Relaxed structures from a DFT study of interstitial O near the interface of amorphous Al2O3 on monolayer MoS2

They can include metastable forms and reference structures, such as a clean host or a free molecule. Learned potentials proposed many of the starting structures, and made any amorphous part.

A periodic cell (Al60H8Mo16O95S32), relaxed in r2SCAN+rVV10:
211
Lattice="12.6898 0 0 0 10.9897 0 0 0 19.6064" pbc="T T T"
S 3.549 1.668 1.505
S 6.714 1.667 1.502
S 9.883 1.666 1.509
S 1.946 4.407 1.53
S 5.125 4.41 1.504
S 8.296 4.414 1.499
S 11.479 4.412 1.498
S 0.374 7.16 1.482
S 3.553 7.152 1.498
S 6.712 7.16 1.508
S 9.876 7.17 1.498
S 1.977 9.901 1.515
S 5.135 9.904 1.508
S 8.296 9.907 1.505
S 11.443 9.909 1.515
S 0.344 1.68 1.576
Mo 11.474 6.252 3.041
Mo 0.356 8.987 3.044
Mo 5.131 0.75 3.063
Mo 8.294 0.749 3.062
Mo 11.46 0.742 3.08
Mo 1.964 0.754 3.064
Mo 0.362 3.517 3.098
Mo 3.544 3.496 3.072
Mo 6.713 3.497 3.064
Mo 9.888 3.508 3.058
Mo 1.959 6.25 3.055
Mo 5.13 6.237 3.066
Mo 8.3 6.242 3.058
Mo 3.558 8.977 3.062
Mo 6.719 8.992 3.068
Mo 9.879 8.995 3.072
S 0.368 1.666 4.638
S 3.549 1.659 4.616
S 6.713 1.666 4.625
S 9.877 1.678 4.615
S 1.962 4.433 4.635
S 5.131 4.407 4.629
S 8.301 4.413 4.622
S 11.459 4.449 4.61
S 0.368 7.163 4.606
S 3.544 7.151 4.624
S 6.717 7.156 4.624
S 9.892 7.159 4.612
S 1.947 9.886 4.576
S 5.131 9.908 4.625
S 8.298 9.912 4.632
S 11.474 9.899 4.627
H 2.011 10.637 6.559
H 8.396 6.937 6.763
H 9.114 1.953 7.046
H 3.244 2.323 7.295
O 2.275 2.634 7.343
O 11.41 3.53 7.316
O 2.343 10.908 7.43
O 10.594 9.143 7.621
O 11.686 6.588 7.702
O 8.564 6.88 7.715
O 12.392 0.645 7.792
O 4.764 2.023 7.756
O 0.814 8.903 7.847
O 9.519 1.642 7.861
O 6.684 4.552 8.008
O 3.9 4.773 8.07
Al 12.038 4.897 8.124
O 1.109 5.35 8.065
Al 1.376 1.304 8.204
Al 11.32 2.051 8.183
Al 10.265 7.563 8.191
Al 12.039 9.88 8.184
Al 0.804 7.153 8.299
O 2.786 7.566 8.311
Al 5.294 3.588 8.388
Al 2.246 4.064 8.446
Al 2.612 9.377 8.428
O 4.604 9.879 8.42
Al 7.168 6.068 8.608
O 5.67 7.137 8.563
Al 5.227 0.602 8.674
Al 4.021 6.398 8.732
O 6.891 1.068 9.115
O 0.483 2.746 9.182
Al 8.616 1.41 9.397
Al 5.569 8.714 9.38
O 2.372 1.113 9.655
O 10.866 1.936 9.937
O 11.595 4.843 9.861
O 10.12 7.258 9.903
O 0.249 7.361 10
O 12.07 9.92 9.962
O 2.64 3.752 10.136
O 9.399 0.015 10.152
O 5.289 3.369 10.185
O 2.275 9.67 10.197
O 7.625 6.19 10.319
O 6.92 9.349 10.26
O 4.902 0.552 10.479
O 3.809 6.112 10.484
Al 1.605 2.385 10.633
O 8.055 2.564 10.648
Al 11.776 3.282 10.693
Al 11.554 6.427 10.748
Al 11.244 0.268 10.818
Al 0.738 8.924 10.816
Al 3.183 0.183 10.94
Al 6.244 1.91 10.864
O 4.7 8.536 10.908
Al 4.026 4.411 11.096
Al 8.258 10.12 11.098
Al 8.948 7.162 11.326
O 0.155 0.966 11.377
Al 3.504 7.465 11.625
O 0.512 3.263 11.829
Al 6.854 5.608 11.788
Al 5.662 9.93 11.767
O 9.147 8.845 11.894
O 7.075 0.184 12.012
O 1.825 7.734 12.033
O 2.633 1.68 12.128
Al 8.852 3.135 12.079
O 10.57 3.541 12.053
O 10.255 6.233 12.092
O 5.339 4.947 12.293
O 12.585 5.695 12.266
O 11.822 8.208 12.385
O 3.944 10.369 12.414
O 0.093 9.385 12.483
O 10.568 10.866 12.508
O 5.884 2.284 12.632
O 2.902 4.375 12.628
O 7.722 4.323 12.701
O 7.747 6.8 12.748
Al 0.769 1.555 12.91
Al 1.028 4.428 13.098
Al 10.966 4.962 13.105
Al 0.561 7.125 13.15
Al 10.455 9.187 13.13
O 8.813 1.841 13.243
O 6.226 9.031 13.225
O 4.064 7.104 13.33
Al 7.084 1.257 13.645
Al 3.228 2.709 13.613
Al 10.313 1.091 13.73
Al 6.095 3.823 13.701
O 1.46 0.101 13.829
Al 3.185 10.836 13.873
Al 3.426 5.576 14.027
O 12.007 1.559 14.078
O 1.494 2.868 14.137
Al 8.109 5.745 14.122
O 1.604 5.855 14.161
Al 4.93 8.381 14.19
O 12.195 4.359 14.327
O 9.653 4.845 14.326
O 4.342 3.895 14.502
O 9.408 8.665 14.534
O 3.789 1.303 14.658
O 12.193 7.163 14.678
O 6.864 2.625 14.848
O 6.558 5.262 14.821
Al 7.484 9.161 14.805
O 6.955 10.921 14.842
O 3.661 9.483 14.925
O 11.661 9.763 14.922
Al 0.246 10.948 15.075
O 9.773 0.457 15.239
Al 12.603 2.838 15.391
O 6.033 8.253 15.538
Al 0.076 5.653 15.688
O 3.667 5.883 15.832
O 8.44 6.58 15.761
Al 10.083 7.144 15.854
Al 9.919 4.362 16.043
Al 12.547 8.373 15.997
Al 10.031 9.831 16.077
O 10.81 2.836 16.234
O 1.139 9.631 16.183
O 0.487 1.288 16.255
Al 4.423 4.34 16.279
Al 4.096 1.438 16.415
O 11.012 5.699 16.416
O 0.683 4.119 16.499
Al 2.876 9.523 16.5
O 8.249 9.647 16.492
Al 7.029 2.766 16.612
Al 7.088 5.519 16.616
Al 7.072 0.039 16.692
Al 9.856 1.422 16.707
O 0.982 7.004 16.669
O 3.36 3.007 16.824
O 8.347 4.144 16.792
O 10.907 8.366 16.801
O 5.743 1.329 16.921
O 5.914 4.099 17.077
Al 2.659 6.617 17.136
O 3.012 0.197 17.19
O 8.169 1.461 17.178
Al 5.572 8.089 17.227
O 3.641 8.155 17.34
O 10.575 0.023 17.514
Al 1.981 3.814 17.633
Al 1.36 0.777 17.668
O 6.32 6.657 17.71
O 5.945 9.801 17.728
H 11.365 10.884 18.074
O 2.664 5.273 18.213
H 5.414 10.241 18.402
O 1.529 2.345 18.557
O 0.343 10.82 18.689
H 0.54 9.937 19.002
H 0.999 2.344 19.377

A periodic cell (Al60H8Mo16O95S32, charge +2), relaxed in r2SCAN+rVV10:
211
Lattice="12.6898 0 0 0 10.9897 0 0 0 19.6064" pbc="T T T"
S 0.597 6.971 1.549
S 3.779 6.965 1.547
S 0.574 1.488 1.646
S 3.768 1.483 1.56
S 6.945 1.481 1.568
S 10.114 1.477 1.581
S 2.181 4.228 1.591
S 5.357 4.222 1.56
S 8.531 4.223 1.57
S 11.707 4.223 1.571
S 6.946 6.971 1.561
S 10.109 6.981 1.564
S 2.19 9.719 1.562
S 5.363 9.723 1.557
S 8.53 9.726 1.567
S 11.674 9.723 1.581
Mo 2.19 0.562 3.122
Mo 5.353 0.566 3.116
Mo 8.522 0.562 3.129
Mo 11.688 0.553 3.148
Mo 3.774 3.312 3.126
Mo 6.94 3.312 3.123
Mo 10.117 3.315 3.13
Mo 2.19 6.067 3.11
Mo 5.357 6.052 3.111
Mo 8.528 6.056 3.116
Mo 11.7 6.064 3.111
Mo 0.585 8.8 3.103
Mo 3.784 8.792 3.103
Mo 6.945 8.808 3.113
Mo 10.106 8.807 3.132
Mo 0.597 3.33 3.161
S 2.187 9.688 4.629
S 0.6 1.476 4.69
S 3.775 1.475 4.668
S 6.933 1.481 4.679
S 10.107 1.482 4.684
S 5.358 4.228 4.677
S 8.525 4.228 4.68
S 2.201 4.253 4.681
S 11.694 4.253 4.665
S 0.601 6.978 4.661
S 3.78 6.971 4.667
S 6.938 6.975 4.665
S 10.114 6.974 4.668
S 5.357 9.72 4.665
S 8.52 9.72 4.684
S 11.701 9.703 4.683
H 1.978 10.775 6.524
H 8.268 7.012 6.761
H 3.199 2.331 7.348
H 9.141 2.447 7.311
O 2.204 2.644 7.359
O 11.307 3.539 7.366
O 2.268 10.958 7.427
O 11.594 6.617 7.649
O 10.508 9.182 7.588
O 8.482 6.91 7.699
O 12.313 0.678 7.788
O 4.617 2.051 7.769
O 0.723 8.925 7.751
O 9.428 1.795 7.963
O 6.622 4.552 8.017
O 3.838 4.808 8.035
O 1.013 5.362 7.997
Al 11.945 4.941 8.114
O 2.699 7.544 8.115
Al 11.974 9.902 8.137
Al 1.292 1.334 8.227
Al 0.735 7.177 8.231
Al 10.182 7.593 8.163
Al 11.282 2.07 8.274
Al 2.544 9.345 8.289
O 4.532 9.877 8.337
Al 5.21 3.61 8.395
Al 2.181 4.118 8.391
O 5.591 7.152 8.545
Al 7.093 6.087 8.602
Al 5.039 0.607 8.691
Al 3.931 6.441 8.688
O 6.687 1.126 9.121
O 0.425 2.774 9.218
Al 5.498 8.745 9.34
Al 8.382 1.449 9.371
O 2.207 1.081 9.72
O 11.519 4.892 9.849
O 10.067 7.308 9.877
O 0.205 7.368 9.937
O 11.948 9.957 9.926
O 2.289 9.474 10.048
O 9.223 0.074 10.109
O 10.963 1.87 10.066
O 2.578 3.863 10.096
O 5.163 3.403 10.187
O 6.846 9.389 10.204
O 7.571 6.242 10.299
O 3.647 6.227 10.449
O 4.717 0.509 10.497
Al 1.664 2.497 10.639
O 7.939 2.609 10.632
Al 10.956 0.184 10.735
Al 11.709 3.362 10.705
Al 11.492 6.501 10.747
Al 6.091 1.938 10.88
O 4.638 8.592 10.877
Al 0.547 8.903 10.878
Al 2.945 0.03 10.966
Al 3.951 4.538 11.085
Al 8.128 10.139 11.103
Al 8.897 7.217 11.301
O 0.213 0.677 11.575
Al 3.36 7.61 11.588
O 1.078 10.566 11.642
Al 5.524 10.012 11.725
O 0.415 3.143 11.847
Al 6.797 5.688 11.774
O 9.128 8.912 11.842
O 6.948 0.261 11.959
O 10.483 3.589 12.031
Al 8.762 3.177 12.055
O 10.185 6.273 12.074
O 1.696 7.951 12.099
O 2.567 1.772 12.164
O 5.271 5.046 12.25
O 12.529 5.698 12.214
O 11.944 8.377 12.232
O 3.807 10.333 12.445
O 10.581 10.889 12.472
O 5.772 2.353 12.636
O 2.809 4.463 12.598
O 7.649 4.383 12.678
O 7.696 6.877 12.728
Al 0.819 1.658 13.039
Al 0.949 4.472 13.096
Al 10.877 5.002 13.091
Al 0.401 7.195 13.095
Al 10.533 9.162 13.052
O 8.755 1.848 13.191
O 6.146 9.106 13.174
O 3.945 7.199 13.291
Al 7.004 1.326 13.626
Al 3.218 2.797 13.605
Al 10.277 1.126 13.687
Al 6.037 3.91 13.683
Al 3.155 10.914 13.919
O 1.445 0.223 13.994
Al 3.312 5.683 14.011
O 11.968 1.626 14.073
Al 8.056 5.823 14.107
O 1.486 5.937 14.133
O 1.476 2.975 14.172
Al 4.842 8.462 14.151
O 12.122 4.397 14.297
O 9.58 4.891 14.316
O 4.288 4.009 14.466
O 9.408 8.726 14.47
O 12.02 7.197 14.632
O 3.786 1.397 14.651
O 6.819 2.702 14.82
O 6.504 5.343 14.802
Al 7.422 9.208 14.754
O 11.703 9.788 14.806
O 6.89 10.976 14.798
O 3.606 9.558 14.966
Al 0.18 0.043 15.159
O 9.769 0.491 15.205
Al 12.503 2.916 15.425
O 5.966 8.302 15.486
Al 0.004 5.712 15.653
O 8.412 6.659 15.724
Al 10.084 7.196 15.749
O 3.572 5.96 15.82
Al 12.492 8.44 15.946
Al 9.847 4.434 16.043
Al 9.955 9.858 16.017
O 10.735 2.901 16.219
Al 4.377 4.433 16.238
O 0.381 1.383 16.321
O 1.046 9.726 16.294
Al 4.044 1.538 16.416
O 10.962 5.748 16.403
O 8.184 9.702 16.429
O 0.61 4.197 16.491
Al 2.805 9.614 16.53
Al 7.011 0.105 16.645
Al 6.976 2.843 16.59
Al 7.044 5.604 16.597
O 0.914 7.086 16.585
Al 9.805 1.469 16.669
O 10.859 8.437 16.739
O 3.307 3.115 16.811
O 8.282 4.221 16.795
O 5.695 1.409 16.907
O 5.857 4.183 17.049
O 8.12 1.518 17.125
Al 2.575 6.704 17.123
O 2.955 0.302 17.188
Al 5.503 8.164 17.181
O 3.571 8.231 17.349
O 10.536 0.067 17.465
Al 1.917 3.911 17.616
Al 1.303 0.86 17.705
O 6.272 6.747 17.686
O 5.886 9.878 17.677
H 11.239 10.931 18.119
O 2.532 5.386 18.235
H 5.311 10.351 18.288
O 1.488 2.444 18.576
H 0.44 9.924 18.751
O 0.413 10.88 18.828
H 0.992 2.472 19.408

A periodic cell (Al60H8Mo16O95S32), relaxed in r2SCAN+rVV10:
211
Lattice="12.6898 0 0 0 10.9897 0 0 0 19.6064" pbc="T T T"
S 3.603 1.585 1.51
S 6.771 1.583 1.511
S 9.939 1.582 1.516
S 2.004 4.328 1.533
S 5.183 4.327 1.511
S 8.353 4.329 1.509
S 11.535 4.327 1.504
S 0.429 7.077 1.486
S 3.611 7.07 1.502
S 6.77 7.075 1.516
S 9.932 7.085 1.505
S 2.031 9.818 1.516
S 5.191 9.821 1.513
S 8.353 9.825 1.513
S 11.499 9.827 1.519
S 0.4 1.595 1.586
Mo 11.531 6.167 3.047
Mo 0.412 8.904 3.047
Mo 2.02 0.669 3.069
Mo 5.186 0.667 3.069
Mo 8.352 0.666 3.072
Mo 11.514 0.659 3.087
Mo 0.42 3.435 3.103
Mo 3.599 3.413 3.076
Mo 6.769 3.413 3.072
Mo 9.945 3.422 3.066
Mo 2.016 6.169 3.058
Mo 5.186 6.153 3.072
Mo 8.356 6.158 3.067
Mo 3.614 8.894 3.066
Mo 6.776 8.909 3.074
Mo 9.935 8.912 3.078
S 0.424 1.583 4.643
S 3.604 1.576 4.622
S 6.768 1.582 4.633
S 9.935 1.591 4.628
S 5.185 4.323 4.636
S 8.358 4.327 4.631
S 2.019 4.354 4.637
S 11.518 4.364 4.615
S 0.425 7.081 4.611
S 3.6 7.069 4.629
S 6.772 7.073 4.63
S 9.949 7.076 4.619
S 2.003 9.799 4.581
S 5.186 9.824 4.63
S 8.354 9.827 4.64
S 11.532 9.814 4.633
H 1.941 10.644 6.545
H 8.351 6.97 6.759
H 9.21 2.356 7.175
H 3.243 2.353 7.259
O 2.274 2.655 7.306
O 11.371 3.611 7.357
O 2.302 10.928 7.398
O 4.754 2.036 7.75
O 11.672 6.646 7.717
O 8.53 6.907 7.709
O 10.571 9.195 7.667
O 12.372 0.679 7.843
O 9.533 1.793 7.887
O 0.789 8.934 7.873
O 6.656 4.564 8.008
O 3.86 4.77 8.068
O 1.089 5.388 8.086
Al 1.382 1.331 8.178
Al 11.374 2.138 8.247
Al 12.013 4.965 8.171
Al 10.234 7.601 8.191
Al 12.023 9.913 8.236
Al 0.785 7.186 8.324
O 2.762 7.591 8.332
Al 5.264 3.6 8.393
Al 2.588 9.411 8.419
O 4.537 9.919 8.387
Al 2.189 4.059 8.454
O 5.624 7.155 8.503
Al 7.121 6.092 8.591
Al 5.211 0.627 8.68
Al 3.988 6.397 8.713
O 6.871 1.141 9.136
O 0.51 2.801 9.118
Al 5.514 8.739 9.302
Al 8.592 1.522 9.379
O 2.362 1.154 9.64
O 11.58 4.926 9.91
O 10.063 7.277 9.89
O 10.929 2.017 10.003
O 0.236 7.381 10.033
O 12.085 9.942 10.025
O 9.401 0.125 10.109
O 2.614 3.774 10.147
O 6.868 9.456 10.058
O 5.269 3.373 10.192
O 2.254 9.714 10.186
O 7.537 6.217 10.315
O 4.872 0.562 10.481
O 3.863 6.11 10.474
Al 1.561 2.405 10.627
O 8.054 2.653 10.652
Al 11.269 0.336 10.813
Al 11.717 3.406 10.78
Al 11.49 6.538 10.823
Al 0.773 8.902 10.829
Al 3.141 0.217 10.933
Al 6.242 1.93 10.883
O 4.73 8.569 10.876
Al 8.164 10.211 10.91
Al 4.016 4.407 11.096
Al 8.859 7.163 11.267
O 0.208 0.975 11.384
Al 3.609 7.457 11.618
O 8.934 8.89 11.721
Al 5.604 10.008 11.725
O 0.489 3.318 11.828
Al 6.825 5.628 11.816
O 7.037 0.25 11.927
O 10.104 6.152 12.043
O 1.959 7.778 12.022
O 2.613 1.704 12.139
Al 8.844 3.187 12.103
O 10.565 3.576 12.15
O 11.39 8.191 12.205
O 5.323 4.948 12.321
O 12.552 5.806 12.317
O 3.892 10.388 12.396
O 12.674 8.837 12.527
O 10.609 10.894 12.482
O 2.91 4.379 12.634
O 5.877 2.322 12.655
O 7.72 4.367 12.737
O 7.694 6.85 12.757
Al 0.779 1.565 12.929
Al 10.159 9.244 12.937
Al 1.024 4.468 13.106
O 8.804 1.844 13.214
Al 10.948 5.056 13.153
Al 0.689 7.188 13.177
O 6.179 9.138 13.2
O 4.136 7.107 13.327
Al 3.23 2.735 13.616
Al 10.315 1.114 13.723
Al 7.078 1.311 13.651
Al 6.104 3.866 13.732
O 1.416 0.067 13.818
Al 3.153 10.847 13.866
Al 3.482 5.584 14.023
O 12.008 1.585 14.085
O 1.486 2.89 14.138
Al 8.125 5.835 14.144
O 1.663 5.875 14.149
Al 4.929 8.427 14.177
O 12.197 4.411 14.355
O 9.654 4.917 14.391
O 9.223 8.974 14.391
O 4.349 3.913 14.534
O 3.76 1.314 14.657
O 12.274 7.185 14.672
O 6.579 5.321 14.841
Al 7.439 9.278 14.765
O 6.9 0.017 14.858
O 6.895 2.682 14.863
O 3.641 9.497 14.914
O 11.654 9.809 15.035
Al 0.242 10.971 15.115
O 9.755 0.53 15.239
Al 12.616 2.863 15.398
O 6.034 8.308 15.52
Al 0.105 5.689 15.696
O 3.687 5.925 15.828
O 8.432 6.671 15.821
Al 12.518 8.409 15.971
Al 9.983 9.855 15.977
Al 9.923 4.322 16.055
O 1.148 9.641 16.203
O 0.517 1.321 16.265
O 10.827 2.831 16.26
Al 4.386 4.371 16.326
Al 10.017 7.015 16.341
Al 4.092 1.455 16.41
O 0.7 4.144 16.504
Al 2.88 9.541 16.503
O 8.221 9.704 16.504
Al 7.023 2.807 16.63
Al 7.056 5.552 16.629
O 11.032 5.631 16.56
Al 7.061 0.09 16.712
Al 9.852 1.426 16.734
O 0.976 7.019 16.708
O 3.347 3.011 16.832
O 8.346 4.2 16.816
O 10.865 8.394 16.827
O 5.736 1.385 16.932
O 5.902 4.141 17.087
Al 2.669 6.644 17.133
O 3.025 0.211 17.197
O 8.163 1.511 17.203
Al 5.577 8.139 17.212
O 3.65 8.18 17.342
O 10.548 0.021 17.521
Al 1.979 3.823 17.649
Al 1.374 0.789 17.682
O 6.324 6.712 17.718
O 5.92 9.851 17.725
H 11.342 10.876 18.066
O 2.724 5.272 18.183
H 5.373 10.28 18.392
O 1.524 2.359 18.575
O 0.376 10.822 18.712
H 0.55 9.905 18.929
H 1.012 2.347 19.406

A periodic cell (Al60H8Mo16O95S32, charge +1, net moment 1 μB), relaxed in r2SCAN+rVV10:
211
Lattice="12.6898 0 0 0 10.9897 0 0 0 19.6064" pbc="T T T"
S 0.542 7.04 1.541
S 3.723 7.034 1.542
S 10.056 1.548 1.574
S 0.515 1.562 1.639
S 3.713 1.553 1.554
S 6.888 1.551 1.561
S 2.123 4.298 1.587
S 5.3 4.291 1.555
S 8.473 4.293 1.564
S 11.65 4.293 1.564
S 6.888 7.042 1.557
S 10.05 7.051 1.558
S 2.136 9.787 1.557
S 5.307 9.791 1.553
S 8.471 9.795 1.562
S 11.615 9.793 1.573
Mo 2.133 0.634 3.114
Mo 5.298 0.634 3.11
Mo 8.466 0.632 3.124
Mo 11.631 0.624 3.141
Mo 3.716 3.381 3.122
Mo 6.883 3.381 3.119
Mo 10.06 3.386 3.125
Mo 2.133 6.136 3.107
Mo 5.3 6.121 3.108
Mo 8.471 6.126 3.113
Mo 11.644 6.134 3.103
Mo 0.526 8.869 3.095
Mo 3.728 8.861 3.101
Mo 6.889 8.877 3.113
Mo 10.049 8.878 3.128
Mo 0.539 3.4 3.158
S 2.125 9.761 4.618
S 0.543 1.545 4.688
S 3.719 1.543 4.662
S 6.877 1.55 4.676
S 10.05 1.553 4.68
S 2.143 4.321 4.682
S 5.301 4.296 4.675
S 8.468 4.297 4.677
S 11.636 4.326 4.664
S 0.543 7.048 4.657
S 3.723 7.04 4.665
S 6.881 7.044 4.665
S 10.06 7.045 4.663
S 5.3 9.791 4.665
S 8.465 9.791 4.684
S 11.645 9.775 4.678
H 2.074 10.643 6.551
H 8.345 6.833 6.718
H 3.263 2.277 7.331
H 9.251 2.483 7.344
O 2.266 2.577 7.326
O 11.339 3.526 7.365
O 2.353 10.87 7.45
O 10.55 9.149 7.587
O 11.628 6.599 7.65
O 8.528 6.792 7.667
O 12.364 0.637 7.794
O 4.657 1.976 7.79
O 0.773 8.906 7.825
O 9.498 1.798 7.979
O 6.63 4.47 7.995
O 1.034 5.326 8.029
O 3.826 4.726 8.071
Al 11.967 4.926 8.12
O 2.721 7.476 8.062
Al 10.193 7.559 8.143
Al 1.364 1.263 8.191
Al 12.007 9.869 8.163
Al 11.384 2.069 8.294
Al 0.77 7.146 8.256
Al 2.636 9.261 8.342
Al 5.212 3.55 8.413
Al 2.145 4.019 8.422
O 4.6 9.796 8.357
O 5.601 7.055 8.512
Al 7.107 6.01 8.571
Al 5.071 0.53 8.712
Al 3.938 6.378 8.669
O 6.722 1.062 9.14
O 0.519 2.746 9.134
Al 5.66 8.668 9.297
Al 8.423 1.436 9.357
O 2.228 0.996 9.71
O 7.241 9.128 9.734
O 11.537 4.878 9.858
O 10.075 7.265 9.853
O 11.971 9.933 9.947
O 0.22 7.35 9.962
O 9.31 0.102 10.107
O 11.047 1.891 10.084
O 2.579 3.793 10.131
O 2.488 9.262 10.137
O 5.178 3.364 10.207
O 7.584 6.13 10.273
O 3.647 6.261 10.442
O 4.715 0.457 10.521
Al 1.643 2.408 10.644
O 7.961 2.592 10.614
Al 11.036 0.203 10.761
Al 11.678 3.391 10.77
Al 11.493 6.502 10.755
Al 6.125 1.88 10.864
O 4.916 8.577 10.909
Al 0.547 8.891 10.926
Al 8.146 10.04 10.879
Al 2.922 10.936 10.964
Al 3.926 4.541 11.08
Al 8.86 7.178 11.234
O 0.263 0.715 11.529
Al 3.359 7.784 11.461
O 1.132 10.543 11.616
O 6.968 0.114 11.795
O 0.409 3.14 11.845
Al 6.774 5.648 11.75
O 9.099 8.873 11.774
Al 5.481 10.039 11.845
Al 8.746 3.156 12.053
O 10.456 3.599 12.061
O 10.159 6.276 12.07
O 1.685 7.949 12.139
O 2.567 1.75 12.195
O 12.503 5.694 12.233
O 11.919 8.35 12.24
O 5.255 5.001 12.253
O 3.765 10.253 12.464
O 10.624 10.844 12.486
O 5.873 2.273 12.632
O 2.787 4.467 12.606
O 7.639 4.362 12.681
O 7.659 6.861 12.685
Al 0.796 1.619 13.044
Al 10.446 9.103 12.954
Al 0.935 4.466 13.1
Al 10.856 5.021 13.106
Al 0.397 7.194 13.117
O 8.767 1.801 13.165
O 3.941 7.236 13.234
O 6.14 9.134 13.258
Al 3.177 2.792 13.62
Al 10.287 1.075 13.694
Al 7.058 1.337 13.675
Al 6.041 3.888 13.677
Al 3.304 5.723 13.947
Al 3.119 10.894 13.928
O 1.419 0.209 14.032
O 11.954 1.626 14.092
Al 8.034 5.838 14.087
O 1.471 5.934 14.142
O 1.446 2.965 14.18
Al 4.826 8.435 14.181
O 12.104 4.403 14.309
O 9.558 4.905 14.323
O 4.297 3.974 14.444
O 9.421 8.722 14.444
O 3.778 1.377 14.644
O 12.02 7.22 14.657
O 6.9 0.004 14.816
O 6.852 2.716 14.836
O 6.492 5.342 14.794
Al 7.402 9.214 14.767
O 3.596 9.554 14.989
O 11.688 9.829 14.959
Al 0.193 0.052 15.23
O 9.738 0.504 15.218
Al 12.496 2.923 15.428
O 5.954 8.296 15.521
Al 0 5.722 15.658
O 8.393 6.678 15.705
Al 10.075 7.201 15.744
O 3.584 5.977 15.769
Al 9.839 4.439 16.045
Al 12.481 8.451 16.001
Al 9.986 9.861 16.009
O 10.728 2.909 16.234
Al 4.374 4.441 16.199
O 0.394 1.411 16.355
Al 4.052 1.538 16.406
O 10.951 5.75 16.402
O 1.064 9.726 16.36
O 8.197 9.701 16.423
O 0.606 4.205 16.498
Al 6.975 2.854 16.609
Al 7.036 5.615 16.59
O 0.918 7.086 16.602
Al 2.822 9.62 16.564
Al 7.028 0.108 16.661
Al 9.802 1.474 16.682
O 3.306 3.116 16.778
O 8.275 4.237 16.807
O 10.831 8.414 16.775
O 5.701 1.413 16.907
O 5.843 4.191 17.036
Al 2.594 6.706 17.095
O 2.973 0.314 17.21
O 8.12 1.53 17.153
Al 5.517 8.163 17.215
O 3.587 8.227 17.368
O 10.534 0.079 17.483
Al 1.932 3.915 17.6
Al 1.325 0.88 17.731
O 6.284 6.742 17.709
O 5.908 9.882 17.703
H 11.248 10.958 18.128
O 2.581 5.383 18.196
H 5.349 10.352 18.331
O 1.526 2.466 18.591
H 0.448 9.961 18.781
O 0.413 10.917 18.85
H 1.025 2.502 19.421
